optB88-vdW//rev-vdW-DF2 gives the CH3CH2CH3/Mo(111) adsorption system (remark: the same calculation in rev-vdW-DF2 missed its lab check on binding energies) a harmonic free energy of adsorption at 10 Pa (200 °C) of 0.65 eV, a harmonic free energy of adsorption at 10 Pa (300 °C) of 0.87 eV and a harmonic free energy of adsorption at 10 Pa (400 °C) of 1.09 eV.